First-principles data

Calculations on neutral interstitial F (F_i) in barium osmium bismuth oxide (BaOsBiO6) (space group #149) (27-atom cell, μi = μi(pure element)) with HSE06 (remark: doubtful: it includes the strain energy of another functional's geometry) yield a formation energy of -2.5 eV.
Calculations on silver copper tin selenide (Ag2CuSnSe4) (space group #121) with HSE06 yield a density of states within about 0.2 eV of the Fermi level of 0.470 states/eV per atom.
Calculations on Ge substituting for B in SrInB2O6 (space group R-3) (1 in 8) with r2SCAN+SOC (remark: doubtful: it includes the strain energy of another functional's geometry) yield a substitution energy of 1.2 eV.
With vdW-DF-cx, we obtain for Cu4La3SbO4S2Se2 (space group #107) an electron effective mass of 0.65 m_e.